First-principles data

[HSEsol] LuVO3 (space group Pnma): magnetic moment per atom = 0.4 μ_B/atom
[EV93] MnAu2Ag6 (space group C2/m): magnetic moment per atom = 0.5 μ_B/atom
[r2SCAN+rVV10] Cs2RbMnO4 (space group No. 44), (100) slab, 15.7 Å thin film: magnetic moment per atom = 0.2 μ_B/atom
[DFT-r2SCAN] FeCo4Ge (space group No. 12), (100) slab, 14.9 Å thin film: magnetic moment per atom = 1.5 μ_B/atom